Calculated properties

Compound, Symmetry, System, Theory, Ionization potential [eV]
GaAl₄N₂P₃(100) surface, I4̄m2, film 7.2 angstroms in thickness, GGA-PBEsol, 4.69
Sr₄PbSe₅(100) surface, I4/m, film 19.6 angstroms in thickness, BEEF-vdW, 4.60